First-principles data

Formula; Symmetry; Method; Total magnetic moment per atom [μB per atom]
BiIrZr; F-43m; r2SCAN+rVV10; 0.00
Zn5Hf3; Cmcm; r2SCAN meta-GGA; 0.00